Computed values

chalcopyrite ZnSiSb₂ | r2SCAN+rVV10 | volume: 27 Å³/atom
MnGaSn [I4/mmm] | DFT (r2SCAN) (remark: the magnetic order is undecided) | largest atomic moment: 3.63 μB | magnetisation: 0.00 T | size of the spin polarisation at Fermi level: 0.00 % | lead of parallel spins over the best other order: -4 meV per magnetic atom
Na3SiTe3 [P21/c] | r2SCAN+rVV10 | magnetic moment: 0.0 μB/atom
FeCo₂B [Pnma], interstitial He | DFT (r2SCAN) | binding energy of one added He atom: -4.65 eV | volume that one added He atom takes up: 8.1 Å³ | change of the cell's net moment with one He atom added: 0.15 μB
BaRhIn₆ [P4/mmm] | DFT (r2SCAN) | formation energy: -0.5 eV/atom
spinel LiTi₂O₄ | DFT (r2SCAN) | shear modulus: 74 GPa | Young's modulus: 189 GPa
Zn₂AlO₂N [Cmc2₁], neutral vacancy on the Zn sublattice | DFT (r2SCAN) | change of the net moment by a vacancy: 1.95 μB
Er4SiTe3 [Cmmm], (201) surface | RPBE | adsorption energy of N by RPBE: -0.84 eV
Pd5AuIn3 [P63/mcm] | DFT-LDA | density: 12.28 g/cm³ | energy above competing phases: 37 meV/atom | states at Fermi level: 0.34 per eV per atom
CsCl-type ScRh, (221) facet | DFT (r2SCAN) | surface energy: 2.0 J/m2
Ba₅PbTa₃₆O₉₆ [C2] | DFT (r2SCAN) | formation energy: -3.1 eV/atom
Te₂O₅ [P2₁] | hybrid DFT (HSE06) | calculated least direct gap: 3.42 eV